Within HISS, Ga_i point defect near the interface of a-Al₂O₃ on a-InGaZn₄O₇ (0.2 Å into the amorphous Al2O3 from interface 1, bonded to 4 O at charge +3, bonded to 3 O + 2 Zn at charge +1, Fermi level at the VBM of amorphous InGaZn4O7, against α-Ga) (remark: one site in one model; includes a wider rearrangement of the stack; the defect moves or rebonds away from this site; not converged with the cell's size; its depth differs with its charge; a hybrid's energy for a metal is a doubtful reference; not checked against measurements) is found to have a formation energy of the defect with charge q = +3 of -8.15 eV.
Within PBEsol on HSE06 geometries, S on O's site next to S on O's site in monoclinic HfO2 in P21/c (charge -1, spin 1/2, on the O site with 3 Hf at a mean 2.08 Å and the O site with 3 Hf at a mean 2.08 Å, about C1 symmetry, nucleus: Hf with 7 O at 2.04 to 2.28 Å, 3.35 Å from the atom with the most spin) (remark: hardly checked against measurements for such a metal; the orbital term is left out, and may be large; the isotropic part lacks core polarization) is found to have an isotropic component of the ¹⁷⁷Hf hyperfine tensor of -3.34 MHz and a dipolar ¹⁷⁷Hf hyperfine coupling constant T (A∥ = a_iso + 2T) of 1.97 MHz.
a single Mo adatom on Cu(100) with Cr in a quarter of its top layer was studied in r²SCAN+rVV10 (remark: not checked against measurements; the program warned about an electronic state; functionals disagree on its spin; the added element's arrangement is assumed), where its surface exchange barrier equals 0.637 eV.
A vacancy–Al defect pair (Vac_O–Al_Si) in zircon (ZrSiO₄) (charge +2, spin 1/2, about C1 symmetry, nucleus: Zr with 8 O at 2.10 to 2.28 Å, 2.24 Å from the atom with the most spin) was studied in r²SCAN on HSE06 geometries (remark: the isotropic part is numerically unsure by about 3 MHz; the isotropic part lacks core polarization; in a test radical the isotropic part was over 25% off the all-electron value), where its ⁹¹Zr isotropic hyperfine coupling constant equals 8.59 MHz.
Within r2SCAN, a Ga atom (bonded to 5 O; 3.13 Å from the defect) at interstitial H (charge -1; as H on metal; nearest metals Zn at 1.7 Å, Zn at 1.8 Å, Zn at 1.9 Å, Zn at 2.4 Å and Ga at 3.1 Å) in In-Ga-Zn oxide (amorphous, 1:3:6 metal atomic ratio) (remark: not checked against measurements; a learned potential made the glass; usually not the lowest form at this charge; includes a lasting rearrangement of the glass; without the cell's charged background, about 0.2 eV higher per unit of positive charge; with the core hole its sign may differ) is found to have an initial-state Ga 1s core-level binding energy shift relative to the Ga average in the defect-free film of -0.09 eV and a Ga 1s binding energy shift in the initial-state approximation, relative to the same atom without the defect of 0.00 eV.
Within ωB97M-V/SMD//B3LYP-D4, the second transition state in the aqueous cleavage of the Si-H bond of Si(OSiH3)2(SiH3)-H (a cluster model of silicon's native oxide) by HF2⁻ with NH4⁺ (3 further explicit waters, etchant at 1 mol/L, its parts already together, associative path; at this point: Si-H breaks and H transfer) is found to have a WBI of the Si–H bond to the leaving group of 0.30, a q_IAO(central Si) of 1.43 e and an IAO charge on the leaving H of -0.31 e.
Within r²SCAN+rVV10, a Si dopant on a Bi site (Si_Bi) in α-Bi₂Se₃ is found to have a d_min(Si–Se), q = +1 of 2.30 Å and a distance of the Si atom from the lattice site, charge +1 of 0.72 Å.
Within rev-vdW-DF2, the band of the symmetric C-H stretch of CH3 bonded to Al (4 modes per cell) at the reacting site after the step O-SiMe3* + Al2Me6 → O-Al2Me5* + SiMe4 (earlier: SiMe3(NMe2) binds at O-H and loses NMe2 as HNMe2) on Q³ α-cristobalite SiO₂(101) surface (4.9 SiOH nm⁻²) (supercell cross-section 1.6 nm²) (remark: such values missed their lab check in r2SCAN+rVV10; the product may have lower forms) is found to have an intensity-weighted ⟨ν̃_harm⟩ of 2906 1/cm.
Se-substitutional Ti in freestanding ML InSe was studied in rev-vdW-DF2 (remark: the same atoms are lower as another defect; not checked against measurements), where its formation energy in charge state 0, referenced to the hcp Ti and solid Se elemental phases equals 3.78 eV.
Within HSE06 on r²SCAN geometries, Ag interstitial in amorphous SiOCN with an H content of 11% (in charge state 0, mean value across supercells) (remark: not checked against measurements; the glass is a bond-switching model) is found to have an E_m for migration 10 Å away from the lowest-energy site of 1.12 eV.
A Si–C defect pair (Si_Hf–C_O) in HfZrO₄ in Pc (polar orthorhombic phase, Hf and Zr in alternate (001) planes, charge -2, at a 4-fold site of O, C1 symmetry, local vibrational mode: the 3rd highest of 3) was studied in r2SCAN (remark: its lab check passed, but had no case like this; the structure may be metastable in r2SCAN; may lie within the host's longitudinal optical band), where its harmonic frequency equals 798 1/cm, its harmonic frequency with the defect's ²⁸Si replaced by ³⁰Si equals 793 1/cm and its harmonic LVM frequency (defect carbon as ¹³C instead of ¹²C) equals 795 1/cm.
Within RPBE ΔSCF on r²SCAN+rVV10 geometries, an I atom (bonded to Ti, and to Ir of the surface) of intact adsorbed TiI4 on (2×2) phase of fcc-site O on Ir(111) at 1/4 ML coverage (adsorbate coverage of 0.98 per nm²) (remark: its lab check passed, but had no case like this; at best metastable, as a reacted form is lower; a bond of the surface opens) is found to have a BE(I 3d5/2) relative to the Fermi edge with single-line experimental calibration of 618.90 eV.
N on O's site next to a vacancy of Y in cubic Y2O3 in Ia-3 (charge -3, C1 symmetry, further mode above the host's phonon bands: the 2nd highest of 2, largest on an O with 3 Y as neighbours) was studied in r2SCAN, where its harmonic frequency equals 648 1/cm.
Within LAK on r²SCAN geometries, a Ga atom (bonded to 5 O at 1.87 to 2.11 Å) in In-Ga-Zn oxide (amorphous, 2:3:1 metal atomic ratio) (quenched sample no. 6, free of defects) (remark: such values missed their lab check; a learned potential made the glass) is found to have a ⁷¹Ga NMR quadrupolar coupling parameter C_Q of -13.8 MHz.
Within r2SCAN, interstitial Ni in amorphous HfSiO₄ (defect charge 0, energetically preferred site of each cell, arithmetic mean over cells) (remark: not checked against measurements; a learned potential made the glass) is found to have a solution energy relative to bulk Ni of 1.82 eV and a solution energy relative to a free nickel atom of -2.77 eV.
Within HSE06-D3(BJ)//r²SCAN+rVV10, the reaction NiCl2(py)* + pyridine(g) → NiCl2(py)2* (py = pyridine) at a top Ni atom (originally bonded to 5 O) on bare NiO(100) (1.38 nm² cell) (remark: not checked against measurements) is found to have an energy of reaction for ligand uptake of -0.53 eV.